## (0001) surface of β-Si<sub>3</sub>N<sub>4</sub> bearing 6.0 NH<sub>2</sub> and 6.0 NH per square nanometer, band of the less bonded N-H stretch of hydrogen-bonded NH2 bonded to Mo and Si (one mode per cell) at the reacting site after the step Mo(CO)6 → Mo(CO)5* + CO, cell covering 1.5 square nanometres
DFT (PBEsol) results
remark: the product may have lower forms
average length of the stretching bonds: 1.035 angstrom

## H-terminated Si(100)-(2×1) (one H per dimer atom), band of the C-H stretch of CH3 bonded to N (one mode per cell) at the reacting site after the step Si-H* + Hf(NEtMe)4 → Si-NEtMe* + HfH(NEtMe)3, cell covering 1.2 square nanometres
DFT (PBEsol) results
remark: the product may have lower forms
average length of the stretching bonds: 1.106 angstrom

## α-cristobalite SiO<sub>2</sub>(101) surface with 4.9 single silanol groups per nm², band of the O-H stretch of OH bonded to Hf and Zr (one mode per cell) at the reacting site after the step Hf-O-H* + ZrCl4 → Hf-O-ZrCl3* + HCl (earlier: HfCl4 binds at O-H and loses Cl as HCl, then H2O replaces the grafted group's Cl with OH, releasing HCl (three times)), cell covering 1.6 square nanometres
DFT (PBEsol) results
remark: the product may have lower forms
average length of the stretching bonds: 0.974 angstrom

## H-terminated Si<sub>0.5</sub>Ge<sub>0.5</sub>(100)-(2×1) (one H per dimer atom), band of the symmetric C-H stretch of CH3 bonded to N (6 modes per cell) at the reacting site after the step Si-H* + Hf(NMe2)4 → Si-Hf(NMe2)3* + HNMe2, cell covering 1.2 square nanometres
r2SCAN+rVV10 results
remark: one random arrangement of the alloy; the product may have lower forms
average length of the stretching bonds: 1.101 angstrom
axial component of the bond's Cartesian interatomic force constant: 27.5 eV/Å²

## hydroxylated m-HfO<sub>2</sub>(001) surface at a bridging OH coverage of 7.6 nm⁻², band of the antisymmetric Si-C stretch of CH3 bonded to Si (mixed with the rock of CH3 bonded to Si; one mode per cell) at the reacting site after the step O-H* + SiMe3(NMe2) → O-SiMe3* + HNMe2, cell covering 1.1 square nanometres
DFT (PBEsol) results
remark: the product may have lower forms
average length of the stretching bonds: 1.872 angstrom

## amorphous Al2O3 with 7.2 OH per nm², band of the symmetric C-H stretch of CH3 bonded to Si (3 modes per cell) at the reacting site after the step O-H* + SiMe3(NMe2) → O-SiMe3* + HNMe2, 1.1 nm² cell
DFT (PBEsol) results
remark: one small patch, and a learned potential made the glass; the product may have lower forms
average length of the stretching bonds: 1.104 angstrom

## AlN(10-10), with one NH2 on each top Al and one H on each top N, band of the antisymmetric N-H stretch of weakly hydrogen-bonded NH2 bonded to Al (6 modes per cell) at the reacting site before the step N-H* + MoO2Cl2 → N-MoO2Cl* + HCl, 0.9 nm² cell
rev-vdW-DF2 results
average length of the stretching bonds: 1.023 angstrom